DFT results

Calculations on the reaction In-O + NH3 → In-NH2 + H-O of one molecule with one In-O bond in In2O3 in non-crystalline form (one representative 2.15 Å bond, the attacked indium having 5 O neighbours and the leaving O having 4 In neighbours at 99°, 102° and 107° from the bond, in the reacted configuration) with r²SCAN+rVV10 (remark: a learned potential made the glass; other bonds change too; the attacked bond doesn't fully break) yield a distance from the attacked In to the leaving O of 2.24 Å, a distance from the attacked In to the molecule's N of 2.24 Å, a distance from the molecule's N to the transferred H of 3.25 Å and a distance from the leaving O to the transferred H of 0.99 Å.